Relaxed structures from a DFT study of Sn at the coincidence interface of Cu(001) with TiN(001)

They can include metastable forms and reference structures, such as a clean host or a free molecule. Learned potentials proposed many of the starting structures, and made any amorphous part.

A periodic cell (Cu104N36SnTi36), relaxed in r2SCAN with the first 31 atoms held:
177
Lattice="-7.5849 5.0566 0 -5.0566 -7.5849 0 3.7924 -2.5283 23.6599" pbc="T T T"
Ti -2.956 -7.203 19.231
Ti -5.434 -5.484 19.231
N -3.381 -5.057 19.236
Ti -1.305 -4.626 19.229
Ti -8.009 -3.838 19.235
Ti -3.754 -2.96 19.229
N -1.678 -2.529 19.236
Ti 0.374 -2.102 19.231
N 2.525 -1.682 19.234
Ti -2.104 -0.383 19.231
N -0.001 -0.001 19.191
Ti -4.635 1.309 19.235
N -2.529 1.681 19.234
N -0.866 -6.723 19.313
N 0.861 -4.191 19.315
N -5.921 -3.395 19.315
Ti -6.322 -1.265 19.269
N -4.193 -0.863 19.313
Cu -1.182 -6.408 21.412
Cu 1.172 -3.877 21.412
Cu -6.232 -3.709 21.412
Cu -3.877 -1.178 21.412
Cu -6.346 -6.317 21.674
Cu -3.788 -6.297 21.678
Cu -1.272 -1.289 21.678
Cu 1.286 -1.269 21.674
Cu -1.25 -8.886 21.751
Cu -3.756 -3.778 21.751
Cu -1.303 -3.808 21.751
Cu -3.809 1.3 21.751
Cu -6.322 -1.265 21.855
Cu -5.056 -6.325 1.522
Cu -10.102 -3.8 1.514
Cu -7.575 -3.788 1.515
Cu -5.035 -3.799 1.54
Cu -2.514 -3.786 1.533
Cu -10.085 -1.255 1.536
Cu -7.565 -1.277 1.528
Cu -5.041 -1.252 1.532
Cu -2.53 -1.269 1.54
Cu -7.577 1.276 1.544
Cu -5.036 1.256 1.513
Cu -2.513 1.267 1.514
Cu -7.564 3.798 1.524
Cu -8.826 -5.063 3.288
Cu -6.31 -5.058 3.289
Cu -3.77 -5.057 3.3
Cu -11.352 -2.524 3.292
Cu -8.833 -2.541 3.302
Cu -6.297 -2.529 3.31
Cu -3.777 -2.518 3.329
Cu -1.25 -2.51 3.315
Cu -8.822 -0.002 3.307
Cu -6.291 0.001 3.308
Cu -3.761 0.01 3.321
Cu -1.253 -0.002 3.309
Cu -6.287 2.529 3.29
Cu -5.038 -6.309 5.052
Cu -10.077 -3.814 5.081
Cu -7.569 -3.823 5.071
Cu -5.053 -3.816 5.072
Cu -2.502 -3.797 5.066
Cu -10.097 -1.277 5.08
Cu -7.565 -1.271 5.065
Cu 0.057 -1.261 5.061
Cu -5.029 -1.248 5.097
Cu -2.487 -1.242 5.129
Cu -7.541 1.281 5.05
Cu -5.013 1.296 5.083
Cu -2.494 1.295 5.108
Cu -3.76 -7.638 6.838
Cu -3.82 -5.09 6.845
Cu -8.814 -2.575 6.823
Cu -6.314 -2.569 6.804
Cu -3.777 -2.578 6.813
Cu -1.136 -2.53 6.822
Cu -8.826 0.013 6.808
Cu -6.319 0.063 6.813
Cu -3.768 0.075 6.846
Cu -1.155 0.088 6.842
Cu -6.228 2.539 6.929
Cu -8.801 -5.036 6.992
Cu -6.32 -5.05 6.971
Cu -2.407 -1.204 8.332
Cu -2.496 -6.453 8.462
Cu -2.497 -3.821 8.506
Cu -5.101 -1.344 8.455
Cu -7.551 -1.154 8.523
Cu -4.995 -6.324 8.716
Cu -7.544 -3.634 8.682
Cu 0.174 -1.253 8.707
Cu -5.054 1.203 8.657
Cu -4.993 -3.838 8.79
Cu -7.615 1.349 8.765
Cu -2.5 1.574 9.149
Cu -9.947 -3.985 9.159
Cu -3.34 -5.194 10.24
Cu -1.674 -2.394 10.223
Cu -6.281 -2.465 10.394
Cu -8.786 -1.927 10.359
Sn -3.674 -0.517 10.353
Cu -1.042 -0.055 10.432
Cu -6.389 0.003 10.367
Cu -3.623 -7.528 10.643
Cu -5.682 -5.19 10.933
Cu -1.112 -4.583 11.01
Cu -8.019 -4.108 11.044
Cu 0.605 -2.313 10.966
Cu -4.704 1.727 11.041
Cu -3.947 -3.043 11.052
N -2.984 -7.174 12.96
N -5.507 -5.476 12.974
Ti -3.381 -5.107 12.961
N -1.269 -4.643 12.995
Ti -10.139 -4.139 13.01
N -8.03 -3.793 13.012
Ti -5.935 -3.35 13.028
N -3.815 -2.953 13.03
Ti -1.699 -2.496 12.981
N 0.413 -2.119 12.998
Ti -8.382 -1.675 12.973
N -6.328 -1.267 13.024
N -2.113 -0.429 13.028
Ti -0.038 -0.007 12.982
Ti -6.737 0.819 13.025
N -4.648 1.268 13.033
Ti -2.534 1.612 13.006
Ti -4.282 -0.856 13.059
N -3.381 -5.065 15.02
N -1.696 -2.535 15.031
N -0.012 -0.002 15.027
N -2.539 1.683 15.038
N -5.071 3.376 15.041
Ti -2.953 -7.155 15.083
Ti -5.488 -5.479 15.068
Ti -1.281 -4.64 15.072
Ti -8.023 -3.796 15.075
N -5.913 -3.377 15.066
Ti -3.798 -2.967 15.085
Ti 0.407 -2.11 15.074
N -8.439 -1.686 15.05
Ti -6.337 -1.268 15.129
N -4.227 -0.847 15.093
Ti -2.125 -0.433 15.096
N -6.754 0.842 15.066
Ti -4.649 1.278 15.086
Ti -2.539 -9.262 17.161
N -2.953 -7.166 17.191
Ti -0.843 -6.74 17.19
N -5.48 -5.478 17.187
Ti -3.373 -5.071 17.16
N -1.269 -4.636 17.192
Ti 0.837 -4.222 17.189
N -8.01 -3.792 17.199
Ti -5.906 -3.368 17.188
N -3.799 -2.956 17.199
Ti -1.696 -2.522 17.164
N 0.412 -2.11 17.189
N -6.328 -1.266 17.243
Ti -4.226 -0.845 17.192
N -2.114 -0.422 17.202
Ti -0.004 -0.001 17.16
N -4.644 1.265 17.205
Ti -2.529 1.677 17.163
Cu -5.05 -7.585 23.407
Cu -2.506 -7.559 23.381
Cu 0.01 -7.611 23.421
Cu -2.498 -5.089 23.423
Cu -0.02 -5.059 23.421
Cu -7.544 -5.033 23.42
Cu -5.074 -5.041 23.385
Cu 2.499 -2.553 23.421
Cu -5.022 -2.521 23.42
Cu -2.545 -2.499 23.426
Cu 0.03 -2.545 23.38
Cu -5.053 0.024 23.419
Cu -2.54 -0.026 23.383

A periodic cell (Cu104N36SnTi36), relaxed in r2SCAN with the first 31 atoms held:
177
Lattice="-7.5849 5.0566 0 -5.0566 -7.5849 0 3.7924 -2.5283 23.6599" pbc="T T T"
Ti -2.956 -7.203 19.231
Ti -5.434 -5.484 19.231
N -3.381 -5.057 19.236
Ti -1.305 -4.626 19.229
Ti -8.009 -3.838 19.235
Ti -3.754 -2.96 19.229
N -1.678 -2.529 19.236
Ti 0.374 -2.102 19.231
N 2.525 -1.682 19.234
Ti -2.104 -0.383 19.231
N -0.001 -0.001 19.191
Ti -4.635 1.309 19.235
N -2.529 1.681 19.234
N -0.866 -6.723 19.313
N 0.861 -4.191 19.315
N -5.921 -3.395 19.315
Ti -6.322 -1.265 19.269
N -4.193 -0.863 19.313
Cu -1.182 -6.408 21.412
Cu 1.172 -3.877 21.412
Cu -6.232 -3.709 21.412
Cu -3.877 -1.178 21.412
Cu -6.346 -6.317 21.674
Cu -3.788 -6.297 21.678
Cu -1.272 -1.289 21.678
Cu 1.286 -1.269 21.674
Cu -1.25 -8.886 21.751
Cu -3.756 -3.778 21.751
Cu -1.303 -3.808 21.751
Cu -3.809 1.3 21.751
Cu -6.322 -1.265 21.855
Cu -5.039 -6.327 1.524
Cu -10.085 -3.798 1.523
Cu -7.562 -3.789 1.519
Cu -5.021 -3.805 1.54
Cu -2.5 -3.793 1.536
Cu -10.071 -1.257 1.541
Cu -7.556 -1.279 1.531
Cu -5.029 -1.254 1.535
Cu -2.51 -1.274 1.543
Cu -7.563 1.274 1.546
Cu -5.023 1.26 1.524
Cu -2.498 1.267 1.522
Cu -7.546 3.797 1.524
Cu -8.802 -5.057 3.303
Cu -6.284 -5.061 3.299
Cu -3.75 -5.065 3.314
Cu -11.328 -2.524 3.304
Cu -8.81 -2.536 3.317
Cu -6.279 -2.536 3.308
Cu -3.754 -2.531 3.321
Cu -1.22 -2.521 3.318
Cu -8.801 -0.001 3.321
Cu -6.281 0 3.307
Cu -3.741 0.006 3.314
Cu -1.222 -0.005 3.308
Cu -6.273 2.531 3.302
Cu -5.005 -6.326 5.077
Cu -10.058 -3.802 5.093
Cu -7.528 -3.809 5.09
Cu -5.023 -3.817 5.081
Cu -2.479 -3.791 5.083
Cu -10.062 -1.269 5.1
Cu -7.526 -1.275 5.088
Cu -5.003 -1.269 5.075
Cu -2.456 -1.255 5.1
Cu 0.075 -1.256 5.086
Cu -7.516 1.277 5.081
Cu -4.995 1.278 5.072
Cu -2.457 1.279 5.099
Cu -3.783 -5.081 6.85
Cu -8.777 -2.545 6.848
Cu -3.755 -2.54 6.83
Cu -8.764 0.039 6.84
Cu -6.247 -0.011 6.834
Cu -3.707 0.014 6.821
Cu -3.71 -7.628 6.899
Cu -8.766 -5.029 6.904
Cu -6.235 -2.576 6.87
Cu -1.16 -2.508 6.857
Cu -1.136 0.055 6.885
Cu -6.266 2.539 6.909
Cu -6.275 -5.086 6.955
Cu -2.415 -6.317 8.499
Cu -2.516 -3.756 8.514
Cu -7.439 -1.217 8.545
Cu -2.422 -1.153 8.464
Cu -7.568 -3.736 8.649
Cu -4.917 -1.468 8.731
Cu 0.125 -1.304 8.729
Cu -4.898 -6.395 8.77
Cu -5.005 -3.928 8.772
Sn -4.968 1.237 8.783
Cu -7.647 1.258 8.857
Cu -10.023 -3.718 9.007
Cu -2.319 1.442 9.125
Cu -3.349 -5.098 10.275
Cu -1.681 -2.415 10.275
Cu -6.33 -2.684 10.387
Cu -8.711 -1.961 10.355
Cu -3.485 -0.486 10.474
Cu -1.007 -0.121 10.499
Cu -6.326 -0.271 10.553
Cu -3.531 -7.444 10.799
Cu -5.699 -5.236 10.941
Cu -1.077 -4.623 11.022
Cu -8.126 -4.229 11.006
Cu -3.982 -2.878 10.982
Cu 0.635 -2.278 10.989
Cu -4.702 1.493 11.212
N -2.998 -7.176 12.938
Ti -3.396 -5.083 12.949
N -5.52 -5.473 12.975
N -1.282 -4.639 12.997
Ti -10.14 -4.144 13.028
N -8.047 -3.798 12.999
Ti -5.946 -3.346 13.008
N -3.831 -2.943 12.986
Ti -1.72 -2.479 12.956
N 0.406 -2.122 13.007
Ti -8.394 -1.685 12.965
N -6.341 -1.26 13.027
Ti -4.289 -0.856 13.011
N -2.127 -0.419 13.008
Ti -0.045 -0.011 13.002
Ti -2.523 1.609 13.013
Ti -6.771 0.826 13.05
N -4.658 1.256 13.088
N -3.391 -5.059 15.013
N -1.71 -2.531 15.023
N -8.447 -1.685 15.046
N -0.018 0 15.032
N -2.542 1.684 15.044
N -5.077 3.377 15.049
Ti -2.959 -7.147 15.075
Ti -5.491 -5.471 15.07
Ti -1.299 -4.636 15.072
Ti -8.027 -3.798 15.075
N -5.919 -3.374 15.057
Ti -3.806 -2.962 15.072
Ti 0.397 -2.113 15.081
Ti -6.345 -1.269 15.124
N -4.237 -0.851 15.067
Ti -2.137 -0.432 15.097
N -6.765 0.84 15.078
Ti -4.649 1.27 15.095
Ti -2.54 -9.258 17.162
N -2.956 -7.164 17.187
Ti -0.845 -6.741 17.192
N -5.481 -5.476 17.185
Ti -3.375 -5.066 17.159
N -1.274 -4.636 17.19
Ti 0.827 -4.224 17.191
N -8.012 -3.792 17.199
Ti -5.911 -3.365 17.187
N -3.804 -2.953 17.191
Ti -1.701 -2.52 17.164
N 0.408 -2.109 17.191
N -6.331 -1.266 17.239
Ti -4.229 -0.851 17.194
N -2.119 -0.422 17.201
Ti -0.008 -0.002 17.158
N -4.647 1.263 17.208
Ti -2.527 1.679 17.163
Cu -5.044 -7.586 23.41
Cu -2.5 -7.56 23.384
Cu 0.018 -7.614 23.421
Cu -2.491 -5.09 23.424
Cu -0.011 -5.058 23.423
Cu -7.535 -5.033 23.42
Cu -5.068 -5.044 23.386
Cu 2.505 -2.553 23.423
Cu -5.015 -2.522 23.421
Cu -2.537 -2.5 23.43
Cu 0.035 -2.544 23.385
Cu -5.044 0.021 23.421
Cu -2.531 -0.025 23.387

A slab (Cu104N36SnTi36), relaxed in r2SCAN with the first 31 atoms held:
177
Lattice="-7.5849 5.0566 0 -5.0566 -7.5849 0 0 0 35.75" pbc="T T F"
Ti -5.434 -5.484 12.796
N -3.381 -5.057 12.801
Ti -8.009 -3.838 12.8
Ti -3.754 -2.96 12.795
Ti -10.541 -2.147 12.797
Ti -6.322 -1.265 12.835
Ti -2.104 -0.383 12.797
N -0.001 -0.001 12.756
Ti -8.89 0.43 12.795
Ti -4.635 1.309 12.8
N -2.529 1.681 12.799
N -9.263 2.527 12.801
Ti -7.211 2.954 12.796
N -5.06 3.374 12.799
N -5.921 -3.395 12.881
N -8.451 -1.667 12.879
N -4.193 -0.863 12.879
N -6.724 0.865 12.881
Cu -6.232 -3.709 14.977
Cu -8.767 -1.352 14.977
Cu -3.877 -1.178 14.977
Cu -6.413 1.179 14.977
Cu -6.346 -6.317 15.24
Cu -1.272 -1.289 15.243
Cu -11.373 -1.241 15.243
Cu -6.299 3.787 15.24
Cu -8.835 -3.83 15.317
Cu -3.756 -3.778 15.316
Cu -8.888 1.248 15.316
Cu -3.809 1.3 15.317
Cu -6.322 -1.265 15.42
N -5.481 -5.48 6.498
N -8.008 -3.792 6.5
N -3.796 -2.951 6.499
N -10.537 -2.107 6.498
N -6.323 -1.265 6.51
N -2.108 -0.423 6.498
N -8.849 0.421 6.499
N -4.637 1.262 6.499
N -7.164 2.95 6.498
Ti -1.691 -2.53 6.649
Ti -10.954 0 6.649
Ti -0.002 -0.001 6.641
Ti -2.531 1.688 6.649
Ti -5.058 3.367 6.649
Ti -5.899 -3.368 6.661
Ti -8.425 -1.689 6.661
Ti -4.22 -0.841 6.661
Ti -6.746 0.837 6.661
N -3.371 -5.058 8.605
N -5.9 -3.369 8.628
N -1.689 -2.529 8.605
N -8.426 -1.688 8.629
N -4.219 -0.842 8.628
N -0.002 -0.001 8.594
N -6.745 0.839 8.628
N -2.53 1.686 8.606
N -5.059 3.368 8.606
Ti -5.478 -5.474 8.655
Ti -8.005 -3.792 8.66
Ti -3.796 -2.947 8.66
Ti -10.532 -2.11 8.656
Ti -6.323 -1.265 8.674
Ti -2.113 -0.421 8.656
Ti -8.849 0.417 8.66
Ti -4.64 1.262 8.66
Ti -7.167 2.944 8.655
Ti -5.903 -3.371 10.73
Ti -1.689 -2.526 10.706
Ti -8.428 -1.686 10.732
Ti -4.218 -0.844 10.732
Ti -10.957 -0.004 10.706
Ti -0.002 -0.001 10.709
Ti -6.741 0.841 10.73
Ti -2.529 1.685 10.707
Ti -5.06 3.369 10.708
N -5.477 -5.478 10.764
N -8.006 -3.791 10.776
N -3.797 -2.949 10.773
N -10.535 -2.11 10.765
N -6.323 -1.265 10.803
N -2.111 -0.42 10.765
N -8.849 0.419 10.773
N -4.639 1.261 10.775
N -7.169 2.948 10.764
Cu -7.554 -5.038 17.003
Cu -5.081 -5.046 16.961
Cu -7.583 -2.557 17.001
Cu -10.1 -2.507 16.962
Cu -5.032 -2.529 16.997
Cu -2.549 -2.501 17.005
Cu -10.093 -0.035 17.001
Cu -7.612 -0.006 16.997
Cu -5.061 0.022 16.998
Cu -2.545 -0.027 16.961
Cu -0.001 -0.003 16.988
Cu -7.564 2.511 16.964
Cu -5.091 2.503 16.999
Cu -6.325 -6.333 18.771
Cu -8.863 -3.801 18.778
Cu -6.309 -3.793 18.789
Cu -3.791 -3.81 18.777
Cu -11.384 -1.267 18.773
Cu -8.844 -1.279 18.788
Cu -6.321 -1.268 18.78
Cu -3.799 -1.258 18.787
Cu -1.259 -1.27 18.773
Cu -8.853 1.269 18.779
Cu -6.331 1.254 18.787
Cu -3.782 1.261 18.776
Cu -6.317 3.792 18.771
Cu -7.583 -5.06 20.568
Cu -5.06 -5.071 20.571
Cu -10.118 -2.532 20.571
Cu -7.585 -2.541 20.572
Cu -5.05 -2.535 20.573
Cu -2.532 -2.534 20.568
Cu -10.111 -0.009 20.571
Cu -7.589 -0.007 20.573
Cu -5.056 -0.001 20.575
Cu -2.524 -0.009 20.57
Cu -7.582 2.527 20.569
Cu -5.059 2.517 20.57
Cu -7.583 5.049 20.57
Cu -6.317 -6.333 22.355
Cu -8.851 -3.803 22.356
Cu -6.318 -3.801 22.36
Cu -3.793 -3.809 22.353
Cu -11.378 -1.272 22.368
Cu -8.852 -1.274 22.357
Cu -6.321 -1.275 22.351
Cu -3.79 -1.271 22.361
Cu -1.262 -1.275 22.359
Cu -8.849 1.259 22.357
Cu -6.323 1.256 22.361
Cu -3.787 1.257 22.357
Cu -6.317 3.788 22.357
Cu -7.58 -5.07 24.144
Cu -7.585 -2.536 24.143
Cu -5.052 -2.538 24.148
Cu -2.533 -2.543 24.144
Cu -7.584 -0.013 24.148
Cu -5.056 -0.011 24.144
Cu -7.579 2.522 24.145
Cu -5.057 2.516 24.149
Cu -5.056 -5.066 24.157
Cu -10.111 -2.54 24.156
Cu -10.109 -0.009 24.156
Cu -2.526 -0.009 24.151
Cu -7.585 5.045 24.157
Cu -8.844 -3.807 25.936
Cu -6.32 -3.801 25.939
Cu -6.317 -1.279 25.941
Cu -3.789 -1.273 25.942
Cu -1.265 -1.279 25.938
Cu -6.322 1.25 25.941
Cu -8.845 1.255 25.938
Cu -3.791 1.254 25.941
Cu -6.315 -6.33 25.952
Cu -3.79 -3.809 25.953
Cu -11.375 -1.275 25.951
Cu -8.85 -1.278 25.951
Cu -6.319 3.785 25.951
Cu -7.599 -5.065 27.678
Cu -5.095 -5.031 27.72
Cu -10.069 -2.582 27.716
Cu -7.566 -2.544 27.679
Cu -5.048 -2.528 27.68
Cu -2.522 -2.524 27.679
Cu -0.035 -0.053 27.715
Cu -10.072 0.029 27.716
Cu -7.57 -0.017 27.679
Cu -5.054 -0.012 27.672
Cu -2.538 -0.007 27.68
Cu -7.587 2.5 27.68
Cu -5.06 2.502 27.677
Sn -11.369 -1.281 29.546

A slab (Cu104N36SnTi36), relaxed in r2SCAN with the first 31 atoms held:
177
Lattice="-7.5849 5.0566 0 -5.0566 -7.5849 0 0 0 35.75" pbc="T T F"
Ti -5.434 -5.484 12.796
N -3.381 -5.057 12.801
Ti -8.009 -3.838 12.8
Ti -3.754 -2.96 12.795
Ti -10.541 -2.147 12.797
Ti -6.322 -1.265 12.835
Ti -2.104 -0.383 12.797
N -0.001 -0.001 12.756
Ti -8.89 0.43 12.795
Ti -4.635 1.309 12.8
N -2.529 1.681 12.799
N -9.263 2.527 12.801
Ti -7.211 2.954 12.796
N -5.06 3.374 12.799
N -5.921 -3.395 12.881
N -8.451 -1.667 12.879
N -4.193 -0.863 12.879
N -6.724 0.865 12.881
Cu -6.232 -3.709 14.977
Cu -8.767 -1.352 14.977
Cu -3.877 -1.178 14.977
Cu -6.413 1.179 14.977
Cu -6.346 -6.317 15.24
Cu -1.272 -1.289 15.243
Cu -11.373 -1.241 15.243
Cu -6.299 3.787 15.24
Cu -8.835 -3.83 15.317
Cu -3.756 -3.778 15.316
Cu -8.888 1.248 15.316
Cu -3.809 1.3 15.317
Cu -6.322 -1.265 15.42
N -5.481 -5.48 6.498
N -8.009 -3.792 6.499
N -3.796 -2.951 6.499
N -10.537 -2.107 6.499
N -6.323 -1.265 6.511
N -2.108 -0.423 6.498
N -8.849 0.42 6.5
N -4.637 1.261 6.5
N -7.165 2.949 6.498
Ti -1.691 -2.53 6.649
Ti -10.954 0 6.649
Ti -0.002 -0.001 6.641
Ti -2.531 1.688 6.649
Ti -5.058 3.366 6.649
Ti -5.9 -3.368 6.662
Ti -8.425 -1.689 6.662
Ti -4.22 -0.841 6.662
Ti -6.746 0.838 6.662
N -3.371 -5.058 8.606
N -5.9 -3.369 8.629
N -1.689 -2.529 8.606
N -8.426 -1.688 8.629
N -4.219 -0.842 8.629
N -0.002 -0.001 8.594
N -6.745 0.839 8.628
N -2.529 1.686 8.606
N -5.059 3.369 8.606
Ti -5.478 -5.474 8.655
Ti -8.005 -3.792 8.661
Ti -3.796 -2.947 8.66
Ti -10.532 -2.11 8.656
Ti -6.323 -1.265 8.675
Ti -2.113 -0.421 8.656
Ti -8.85 0.418 8.661
Ti -4.64 1.262 8.661
Ti -7.167 2.945 8.656
Ti -5.904 -3.371 10.729
Ti -1.688 -2.526 10.706
Ti -8.428 -1.686 10.731
Ti -4.218 -0.844 10.732
Ti -10.957 -0.005 10.707
Ti -0.002 0 10.709
Ti -6.741 0.841 10.73
Ti -2.529 1.685 10.708
Ti -5.06 3.369 10.707
N -5.477 -5.478 10.764
N -8.006 -3.791 10.775
N -3.797 -2.949 10.774
N -10.535 -2.11 10.766
N -6.323 -1.265 10.804
N -2.111 -0.419 10.766
N -8.848 0.419 10.774
N -4.639 1.261 10.776
N -7.169 2.947 10.764
Cu -7.552 -5.034 16.998
Cu -5.081 -5.044 16.964
Cu -7.585 -2.554 16.996
Cu -10.101 -2.505 16.963
Cu -5.035 -2.528 16.998
Cu -2.552 -2.497 17
Cu -10.094 -0.031 17.003
Cu -7.613 -0.003 16.998
Cu -5.062 0.025 16.997
Cu -2.544 -0.024 16.963
Cu -0.003 -0.002 16.99
Cu -7.563 2.513 16.96
Cu -5.09 2.507 17.001
Cu -6.328 -6.326 18.771
Cu -8.861 -3.797 18.778
Cu -6.315 -3.788 18.79
Cu -3.792 -3.803 18.777
Cu -11.385 -1.262 18.77
Cu -8.845 -1.276 18.787
Cu -6.324 -1.265 18.779
Cu -3.8 -1.253 18.787
Cu -1.261 -1.27 18.774
Cu -8.854 1.278 18.78
Cu -6.334 1.258 18.787
Cu -3.783 1.268 18.775
Cu -6.32 3.796 18.771
Cu -7.587 -5.056 20.573
Cu -5.061 -5.062 20.566
Cu -10.122 -2.527 20.565
Cu -7.587 -2.531 20.576
Cu -5.055 -2.528 20.574
Cu -2.539 -2.526 20.574
Cu -10.112 -0.003 20.566
Cu -7.592 0.001 20.574
Cu -5.059 0.006 20.569
Cu -2.528 -0.004 20.571
Cu -0.004 0 20.566
Cu -7.581 2.532 20.574
Cu -5.06 2.524 20.571
Cu -8.854 -3.792 22.35
Cu -6.326 -6.323 22.357
Cu -6.324 -3.793 22.355
Cu -3.795 -3.796 22.355
Cu -11.381 -1.263 22.353
Cu -8.852 -1.266 22.359
Cu -6.322 -1.26 22.354
Cu -3.8 -1.261 22.365
Cu -1.266 -1.266 22.353
Cu -8.853 1.268 22.35
Cu -6.322 1.262 22.365
Cu -3.794 1.259 22.36
Cu -6.322 3.793 22.358
Cu -7.596 -5.055 24.145
Cu -5.067 -5.057 24.139
Cu -10.11 -2.527 24.139
Cu -7.58 -2.528 24.145
Cu -5.062 -2.528 24.144
Cu -2.534 -2.523 24.145
Cu -10.117 0.005 24.139
Cu -7.59 0.001 24.144
Cu -2.531 -0.003 24.146
Cu -7.588 2.523 24.146
Cu -5.058 2.527 24.144
Cu -7.586 5.052 24.14
Cu -5.061 0 24.168
Cu -6.325 -6.33 25.926
Cu -8.855 -3.778 25.94
Cu -6.323 -3.805 25.941
Cu -3.806 -3.793 25.927
Cu -11.381 -1.263 25.907
Cu -8.852 -1.255 25.928
Cu -1.256 -1.264 25.938
Cu -8.866 1.263 25.938
Cu -6.314 3.793 25.927
Cu -6.317 -1.263 25.952
Cu -3.797 -1.256 25.953
Cu -6.325 1.256 25.952
Cu -3.803 1.263 25.952
Cu -5.099 -5.073 27.694
Cu -7.599 -5.05 27.678
Cu -5.054 -2.598 27.702
Cu -10.081 -2.511 27.695
Cu -7.579 -2.536 27.679
Cu -2.524 -2.52 27.675
Cu -10.134 0.036 27.695
Cu -7.659 -0.008 27.701
Cu -2.462 0.008 27.702
Cu -7.596 2.52 27.677
Cu -5.066 2.599 27.701
Cu -7.573 5.02 27.691
Sn -5.062 0.002 28.202
Cu -11.385 -1.265 29.255
